Simulation summary

According to r²SCAN+D3(BJ)-ATM, trigonal I6 Nb1 V1 (P-31m, no. 162) has a calculated energy separation between the highest filled and lowest empty states of 0.106 eV.
At the r²SCAN level, the Bi<sub>Se</sub> defect (next to 4 Cd) in trigonal Cd7 Hg1 S6 Se2 (P3m1, no. 156) (sublattice concentration 1/6) (remark: doubtful: the moment doesn't fit the electron count, so bands are partly filled on this k-mesh) shows a calculated energy separation between the highest filled and lowest empty states of 0.000 eV.
According to r²SCAN0, the Se<sub>Ru</sub> defect in FeSi-type RuGe (sublattice concentration 1/16) (remark: doubtful: the step to a band edge, which was taken from another method's bands, may not hold here) has a calculated energy separation between the highest filled and lowest empty states of 0.000 eV.
At the DD-RSH-CAM level, the neutral Ga<sub>As</sub> defect (site 3 of 3) in tetragonal As2 Ga1 In3 P2 (P-4m2, no. 115) (supercell of 32 atoms) (remark: doubtful: a hybrid seldom loses a moment, so this one has probably kept a false state from its start) shows a calculated energy separation between the highest filled and lowest empty states of 0.000 eV, a total spin moment m<sub>s</sub> of the cell of 0.000 Bohr magnetons and a largest single-site spin moment (m<sub>max</sub>) of 0.000 Bohr magnetons.
At the GGA-PBEsol level, tetragonal As1 In4 P2 Sb1 (P-4m2, no. 115) shows a calculated energy separation between the highest filled and lowest empty states of 0.000 eV.
At the M06-SX level, Ag substituting for Zn (site 3 of 3) in Zn3Mo2O9 (P21/m) (1 in 6) shows a calculated energy separation between the highest filled and lowest empty states of 2.877 eV, a total spin moment m<sub>s</sub> of the cell of 1 Bohr magnetons and a largest single-site spin moment (m<sub>max</sub>) of 0.565 Bohr magnetons.
According to DSH, vanadium at the La position in A-lanthanum oxide (sublattice concentration 1/18) has a calculated energy separation between the highest filled and lowest empty states of 5.221 eV, a total spin moment m<sub>s</sub> of the cell of 2 Bohr magnetons and a largest single-site spin moment (m<sub>max</sub>) of 1.506 Bohr magnetons.
According to AM05, the neutral v<sub>S</sub> defect in monoclinic Ba4 Bi2 S1 (C2/m, no. 12) (supercell of 28 atoms) has a calculated energy separation between the highest filled and lowest empty states of 0.000 eV.
According to HSE, orthorhombic Pb2 Se3 Sn2 Te1 (Pmmm, no. 47) has a calculated energy separation between the highest filled and lowest empty states of 0.065 eV.
At the HSE06+D3(BJ) level, the Br<sub>S</sub> defect (site 6 of 7) in monoclinic S7 Te1 W4 (Pm, no. 6) (sublattice concentration 1/28) shows a calculated energy separation between the highest filled and lowest empty states of 0.000 eV.
At the r²SCAN0 level, the Ge<sub>In</sub> defect (site 3 of 4) in monoclinic In4 S3 Te1 (Pm, no. 6) (with 6.25% germanium) shows a calculated energy separation between the highest filled and lowest empty states of 1.517 eV, a total spin moment m<sub>s</sub> of the cell of 1 Bohr magnetons and a largest single-site spin moment (m<sub>max</sub>) of 0.190 Bohr magnetons.
At the HSE level, the neutral Ge<sub>i</sub> defect in tetragonal Be1 Cu2 Ge1 Te4 (I-4, no. 82) (supercell of 40 atoms) shows a calculated energy separation between the highest filled and lowest empty states of 0.629 eV.
At the rev-vdW-DF2 level, BC8 silicon shows a calculated energy separation between the highest filled and lowest empty states of 0.000 eV.
According to HSEsol, the Mg<sub>Ni</sub> defect in rhombohedral F6 Ni1 Rh1 (R-3, no. 148) (sublattice concentration 1/4) has a calculated energy separation between the highest filled and lowest empty states of 1.840 eV, a total spin moment m<sub>s</sub> of the cell of 10 Bohr magnetons and a largest single-site spin moment (m<sub>max</sub>) of 1.794 Bohr magnetons.
According to DD-r²SCANH, the neutral v<sub>Ga</sub> defect (site 1 of 5) in triclinic Al3 As3 Ga5 P5 (P1, no. 1) (supercell of 32 atoms) (remark: doubtful: a missing or small moment may come from starting with too little spin, or none) has a calculated energy separation between the highest filled and lowest empty states of 0.000 eV, a total spin moment m<sub>s</sub> of the cell of 0.000 Bohr magnetons and a largest single-site spin moment (m<sub>max</sub>) of 0.000 Bohr magnetons.
According to LDA, a neutral Hf vacancy (site 4 of 4) in Hf4SSeTe6 (Pm) (24-atom cell) has a calculated energy separation between the highest filled and lowest empty states of 0.031 eV.
According to HSE, Rb substituting for Ba (7-fold site) in Ba2MgAs2 (Cmc21) (1 in 12) has a calculated energy separation between the highest filled and lowest empty states of 0.000 eV.
According to mTASK, Ir substituting for Ti in karrooite (MgTi2O5) (Cmcm) (1 in 12) has a calculated energy separation between the highest filled and lowest empty states of 0.843 eV.
At the r²SCAN level, orthorhombic Al1 In3 N2 P2 (Amm2, no. 38) shows a calculated energy separation between the highest filled and lowest empty states of 0.000 eV.
At the LDA level, the neutral Sb<sub>Ge</sub> defect (6-fold site) in monoclinic Ge2 S1 Sb4 Te7 (Cm, no. 8) (supercell of 42 atoms) shows a calculated energy separation between the highest filled and lowest empty states of 0.000 eV.
According to HSE, a neutral P vacancy in Ga2PBi (I-42d) (32-atom cell) has a calculated energy separation between the highest filled and lowest empty states of 0.000 eV.
According to GGA-PBEsol, the neutral N<sub>i</sub> defect in trigonal Al1 Ga1 In4 N6 (P3, no. 143) (supercell of 36 atoms) has a calculated energy separation between the highest filled and lowest empty states of 0.000 eV.
According to r²SCAN+D3(BJ), the C<sub>N</sub> defect (site 2 of 8) in monoclinic Al1 B4 Ga3 N8 (Pm, no. 6) (with 6.25% carbon) (remark: doubtful: the moment doesn't fit the electron count, so bands are partly filled on this k-mesh) has a calculated energy separation between the highest filled and lowest empty states of 0.000 eV.
According to DD-RSH-CAM, the neutral v<sub>In</sub> defect (site 2 of 2) in monoclinic Cs1 I4 In2 K1 (P2/m, no. 10) (supercell of 32 atoms) (remark: doubtful: the run may have ended in a false, metastable or unconverged electronic or spin state) has a calculated energy separation between the highest filled and lowest empty states of 0.000 eV.